Calculated properties

Calculations on MnB [Cmcm] with r²SCAN yield a r2SCAN work of adhesion to Cu(001) of 2.81 J m⁻², an interface energy γ_int with the (001) face of copper from r²SCAN of 1.33 J m⁻² and a Wad/W_coh with Cu(001) (r2SCAN) of 0.81. With r2SCAN+rVV10 with HSE06 band edges, we obtain for Fm-3m KCl(100) on R-3c Al2O3(01-12) a band offset VBM(KCl) − VBM(Al2O3) of -0.472 eV and a band offset CBM(KCl) − CBM(Al2O3) of -2.07 eV. Calculations on Fm-3m HfN(100) on Im-3m Nb(110) with r2SCAN+rVV10 yield an ideal work of separation of 2.88 J m⁻², a shortest nearest-neighbor distance across the interface of 2.21 Å and a ΔΦ (HfN relative to Nb) of -2.48 eV. With r2SCAN+rVV10, we obtain for a BaF2(110) (Fm-3m)/Ca2Ta2O7(110) (Fd-3m) junction an ideal work of separation of 0.573 J m⁻², a shortest nearest-neighbor distance across the interface of 2.02 Å and an interfacial dipole shift of -1.09 eV. Calculations on a KCl(100) (Fm-3m)/KI(100) (Fm-3m) junction with r2SCAN+rVV10 yield an ideal work of separation of 0.163 J m⁻², a shortest nearest-neighbor distance across the interface of 3.40 Å and an interfacial dipole shift of -0.498 eV. With r²SCAN, we obtain for YHSe [P6_3/mmc] a shear modulus G of 67 GPa and a Young modulus of 160 GPa. With r²SCAN, we obtain for Ti2MoB2 [P4/mbm] a shear modulus G of 163 GPa and a Young modulus of 395 GPa. With r²SCAN, we obtain for Cr7Zn2Se3S6 [P-31m] a volume of 17.1 Å³ per atom. With r2SCAN+rVV10 with HSE06 band edges, we obtain for a BaNb2O6(010) (C222_1)/LuNiSb(110) (F-43m) junction a band offset VBM(BaNb2O6) − VBM(LuNiSb) of -4.06 eV and a band offset CBM(BaNb2O6) − CBM(LuNiSb) of -0.0636 eV. Calculations on HfSi [Cmcm] with r²SCAN yield a shear modulus G of 102 GPa and a Young modulus of 253 GPa. With a dielectric-dependent hybrid+SOC, we obtain for KTaO3/LaScO3 on a (001) LaScO3 substrate (remark: this method failed a lab check: barrier for electrons) a band offset CBM(LaScO3) − CBM(KTaO3) of 2.46 eV. Calculations on a SrBi2O4(100) (C2/m)/GeTe(11-20) (R3m) junction with r2SCAN+rVV10 with HSE06 band edges yield a band offset VBM(SrBi2O4) − VBM(GeTe) of -0.966 eV and a band offset CBM(SrBi2O4) − CBM(GeTe) of 1.86 eV. With r²SCAN, we obtain for Ta2Si [P63/mmc] a crystal density of 12.92 g cm⁻³, a decomposition energy (negative if stable) of 518 meV atom⁻¹, a cohesive energy of the solid of 6.95 eV/atom and a N(EF) of 0.81 per eV per atom. In experiments on Ta2Si (tetragonal, I4/mcm), the density is 13.54 g/cm³ (theoretical density). With r2SCAN+rVV10, we obtain for a LaMg3(111) (Fm-3m)/MgF2(100) (P4_2/mnm) junction, lattice match 4 (remark: this method failed a lab check: work of separation) an ideal work of separation of 0.757 J m⁻². Calculations on a MgO2H2(0001) (P-3m1)/CaAgAs(10-10) (P-62m) junction with r2SCAN+rVV10 yield an ideal work of separation of 0.800 J m⁻², a shortest nearest-neighbor distance across the interface of 2.22 Å and an interfacial dipole shift of -2.19 eV. Calculations on Pnma NaMgF3(010) on I4/mmm BaO2(001) with r2SCAN+rVV10 yield an ideal work of separation of 1.09 J m⁻², a shortest nearest-neighbor distance across the interface of 2.05 Å and an interfacial dipole shift of 0.528 eV.